Q: What does MACE-MPA-0 (machine-learned potential) give for the (001) surface of PdNi4Cu4 (I4/mmm) (3.5 Å film)?
A: The E_surf is 1.74 J/m2.